DFT results

compound  space group  case  method  remark  result  observed
Ba4N2FBr  R-3m  -  PET-MAD-S 1.6 (machine-learned potential)  without LO-TO splitting  highest phonon wavenumber at q = 0 (without LO–TO splitting) 399 cm^-1  -
GaTe2Y  Amm2  -  PET-MAD-S 1.6 (machine-learned potential)  -  atomic volume 27 A^3/atom  -
Ga4LuTi2  I4/mmm  +2.4% uniaxial strain parallel to [001]  HSE06 hybrid DFT  without LO-TO splitting  highest phonon wavenumber at q = 0 (without LO–TO splitting) 285 cm^-1  -
ScSi2Y  Amm2  -  r2SCAN meta-GGA  -  density 3.948 g/cm^3; mean nearest-neighbour distance 2.661 Å; unit-cell edge length a 3.754 Å; lattice parameter b 4.151 Å; c-axis lattice parameter 10.26 Å; avg. NN distance at the Si site (9 neighbors) 2.821 Å  -
AlB2As3  I-4m2  at 2.5 GPa  r2SCAN meta-GGA  without LO-TO splitting  highest phonon wavenumber at q = 0 (without LO–TO splitting) 672 cm^-1  -
MnSiO3 (manganese(II) metasilicate)  R-3  using the MnGeO3 cell parameters  r2SCAN meta-GGA  without LO-TO splitting  highest phonon wavenumber at q = 0 (without LO–TO splitting) 725 cm^-1  -
In2NbO8V  P2  -  DFT (PBEsol)  -  G_VRH 56.10 GPa; E_VRH 151.7 GPa; maximum zone-centre phonon frequency ω_max of the modelled cell 798.7 cm^-1; Voigt-Reuss-Hill Poisson ratio ν_VRH 0.352; speed of sound (longitudinal, polycrystalline) 6.391 km/s; v_t (polycrystal) 3.053 km/s  -
CuAlS2  P3m1  -  LMBJ  -  computed lowest direct band-gap energy E_dir 2.127 eV  CuAlS2 (chalcopyrite, I-42d): band gap 3.5 eV (298 K)
Ca2AuAs  R3m  -  MACE-MPA-0 (machine-learned potential)  without LO-TO splitting  highest phonon wavenumber at q = 0 (without LO–TO splitting) 212 cm^-1  -
Hf2CS  R-3m  -  DFT (PBEsol)  -  atomic volume 15 A^3/atom  -
Mg3SeTe2  Immm  -  HLE17  -  hole conductivity effective mass (directional harmonic mean) 0.588 mₑ  -
Nd2AuZnSi2  P-6m2  -  AM05+U+SOC  -  near-Fermi-level density of states (DOS, window half-width ≈ 0.2 eV) 0.656 states/eV per atom; largest atomic spin magnetic moment 2.909 μ_B; maximum absolute local orbital moment 4.320 μ_B  -